The reaction Si-O + HF → Si-F + H-O of one molecule with one Si-O bond in organosilicate glass (SiCOH) with CH3/Si = 1/3 (Si$_{30}$C$_{10}$O$_{55}$H$_{30}$ model) (in the product state for one 1.64 Å bond selected for its low-energy transition state, attacked Si coordinated to 3 O and 1 C, leaving O to 2 Si at 124° to that bond) was studied in r2SCAN+rVV10 (remark: the glass is a bond-switching model), where its net Bader charge of the silicon atom under attack equals 3.15 e, its Bader charge of the leaving oxygen equals -1.47 e, its Bader charge of the fluorine from the molecule equals -0.86 e and its Bader charge q(H) of the transferred atom equals 0.66 e.
Within r2SCAN+rVV10, the reaction Si-H + NH3 → Si-NH2 + H2 of one molecule with one Si-H bond in hydrogenated amorphous silicon carbonitride (SiCN:H) with 21% H (modelled as Si46N32C26H28) (at one 1.47 Å bond picked as typical, with the attacked Si bonded to 1 H, 2 N and 1 C, and the leaving H to 1 Si, with the molecule beside it, before it reacts) (remark: the glass is a bond-switching model) is found to have a net Bader charge of the silicon atom under attack of 2.87 e, a Bader charge of the leaving hydrogen of -0.68 e, a Bader charge of the nitrogen from the molecule of -1.27 e and a Bader charge q(H) of the transferred atom of 0.40 e.
Within r2SCAN+rVV10, the reaction Si-CH3 + H2O → Si-OH + CH4 of one molecule with one Si-CH3 bond in hydrogenated amorphous silicon carbonitride (SiCN:H) with 39% H (modelled as Si36N22C28H54) (at one 1.86 Å bond picked for a low transition state, with the attacked Si bonded to 3 N and 1 C, and the leaving C to 3 H and 1 Si at angles of 109°, 112° and 113° to the bond, before the molecule comes) (remark: the glass is a bond-switching model) is found to have a net Bader charge of the silicon atom under attack of 3.03 e and a Bader charge of the leaving carbon of -0.72 e.
The reaction Si-O + HF → Si-F + H-O of one molecule with one Si-O bond in amorphous Al$_2$SiO$_5$ network (at one 1.57 Å bond picked for a low transition state, with the attacked Si bonded to 4 O, and the leaving O to 1 Si and 1 Al at an angle of 121° to the bond, at the transition state) was studied in r2SCAN+rVV10 (remark: a learned potential made the glass; other bonds change too; the attacked bond doesn't fully break), where its net Bader charge of the silicon atom under attack equals 3.25 e, its Bader charge of the leaving oxygen equals -1.56 e, its Bader charge of the fluorine from the molecule equals -0.82 e and its Bader charge q(H) of the transferred atom equals 0.68 e.
The reaction Si-CH3 + HCl → Si-Cl + CH4 of one molecule with one Si-CH3 bond in organosilicate glass (SiCOH) with CH3/Si = 2/3 (Si$_{27}$C$_{18}$O$_{45}$H$_{54}$ model) (pre-reactive complex, one typical scissile bond (1.84 Å), attack at Si bearing 3 O and 1 C, leaving-group C attached to 3 H and 1 Si at 111°, 111° and 111° to the scissile bond) was studied in r2SCAN+rVV10 (remark: the glass is a bond-switching model), where its net Bader charge of the silicon atom under attack equals 3.16 e, its Bader charge of the leaving carbon equals -0.74 e, its Bader charge of the chlorine from the molecule equals -0.39 e and its Bader charge q(H) of the transferred atom equals 0.36 e.
The reaction Si-CH3 + HF → Si-F + CH4 of one molecule with one Si-CH3 bond in low-k organosilicate glass (SiCOH) with a 1:1 CH3:Si ratio (Si$_{22}$C$_{22}$O$_{33}$H$_{66}$ supercell) (transition state for one representative 1.84 Å Si–C bond, attacked Si coordinated by 3 O and 1 C, leaving C by 3 H and 1 Si at 109°, 111° and 113° to that bond) was studied in r2SCAN+rVV10 (remark: the glass is a bond-switching model), where its net Bader charge of the silicon atom under attack equals 3.19 e, its Bader charge of the leaving carbon equals -0.73 e, its Bader charge of the fluorine from the molecule equals -0.80 e and its Bader charge q(H) of the transferred atom equals 0.44 e.
The reaction Si-H + HF → Si-F + H2 of one molecule with one Si-H bond in a-SiC:H with 42 at.% H (modeled as Si$_{40}$C$_{44}$H$_{60}$) (at one 1.5 Å bond picked for a low product, with the attacked Si bonded to 1 H and 3 C, and the leaving H to 1 Si, at the transition state) was studied in r2SCAN+rVV10 (remark: the glass is a bond-switching model), where its net Bader charge of the silicon atom under attack equals 2.75 e, its Bader charge of the leaving hydrogen equals -0.42 e, its Bader charge of the fluorine from the molecule equals -0.78 e and its Bader charge q(H) of the transferred atom equals 0.36 e.
Within r2SCAN+rVV10, the reaction Si-O + H2 → Si-H + H-O of one molecule with one Si-O bond in amorphous SiO$_2$ network (reactant state with the molecule at the site, one scissile bond of 1.62 Å picked for a low-energy TS, attacked Si centre bearing 4 O, departing O bearing 2 Si at 132° to the scissile bond) (remark: a learned potential made the glass) is found to have a net Bader charge of the silicon atom under attack of 3.27 e, a Bader charge of the leaving oxygen of -1.63 e, a Bader charge of the molecule-derived attacking H of 0.01 e and a Bader charge q(H) of the transferred atom of -0.01 e.
The reaction Si-O + HF → Si-F + H-O of one molecule with one Si-O bond in SiO$_2$ (amorphous, Si:OH = 6:1, model formula Si$_{36}$O$_{75}$H$_6$) (at the TS for cleavage of one typical Si–O bond (length 1.62 Å, Si–O–Si angle 131°, Si center bound to 4 O, departing O to 2 Si)) was studied in r2SCAN+rVV10 (remark: the glass is a bond-switching model; the attacked bond doesn't fully break), where its net Bader charge of the silicon atom under attack equals 3.27 e, its Bader charge of the leaving oxygen equals -1.56 e, its Bader charge of the fluorine from the molecule equals -0.81 e and its Bader charge q(H) of the transferred atom equals 0.69 e.
Within r2SCAN+rVV10, the reaction Si-N + HBr → Si-Br + H-N of one molecule with one Si-N bond in amorphous Si$_2$N$_2$O network (at one 1.87 Å bond picked for a low product, with the attacked Si bonded to 1 O and 3 N, and the leaving N to 3 Si at angles of 89° and 153° to the bond, in the product) (remark: a learned potential made the glass) is found to have a net Bader charge of the silicon atom under attack of 3.03 e, a Bader charge of the leaving nitrogen of -2.01 e, a Bader charge of the bromine from the molecule of -0.69 e and a Bader charge q(H) of the transferred atom of 0.46 e.
The reaction Si-N + H2 → Si-H + H-N of one molecule with one Si-N bond in amorphous hydrogenated silicon-rich nitride (SiN:H) with 13 atomic percent hydrogen (simulation cell Si$_{52}$N$_{56}$H$_{16}$) (at one 1.79 Å bond picked for a low transition state, with the attacked Si bonded to 2 N and 2 Si, and the leaving N to 3 Si at angles of 112° and 115° to the bond, with the molecule beside it, before it reacts) was studied in r2SCAN+rVV10 (remark: the glass is a bond-switching model), where its net Bader charge of the silicon atom under attack equals 1.40 e, its Bader charge of the leaving nitrogen equals -2.29 e, its Bader charge of the molecule-derived attacking H equals -0.01 e and its Bader charge q(H) of the transferred atom equals -0.01 e.
Within r2SCAN+rVV10, the reaction Si-O + H2 → Si-H + H-O of one molecule with one Si-O bond in amorphous HfSiO4 (at one 1.62 Å bond picked as typical, with the attacked Si bonded to 4 O, and the leaving O to 2 Si at an angle of 133° to the bond, at the transition state) (remark: a learned potential made the glass) is found to have a net Bader charge of the silicon atom under attack of 3.20 e, a Bader charge of the leaving oxygen of -1.49 e, a Bader charge of the molecule-derived attacking H of -0.55 e and a Bader charge q(H) of the transferred atom of 0.48 e.